DFT results

Formula, Case, Method, Remark, Result
SiCl4 adsorbed on Si-terminated tetragonal WSi2(112) precovered with 8.0 Cl per nm², 1.24 nm² cell, r²SCAN+rVV10//rev-vdW-DF2, the same calculation in rev-vdW-DF2 missed its lab check on clean surfaces; the surface itself rearranges; the layer has a lower arrangement that the search missed; may include a further rebuilding of the surface, ΔE_ads (negative for stable adsorption) -0.36 eV; adsorption energy difference from the bare surface (positive if weaker) 0.07 eV
MoO2Br2/Si-terminated Mo3Si(110) with an O precoverage of 11.8 nm⁻², A = 1.35 nm², RPBE//rev-vdW-DF2, "the same calculation in rev-vdW-DF2 missed its lab check on clean surfaces; the surface itself rearranges; the layer rearranges into a higher form than its reference, and a lower one may exist; the layer has a lower arrangement that the search missed", ΔE_ads (negative for stable adsorption) 0.11 eV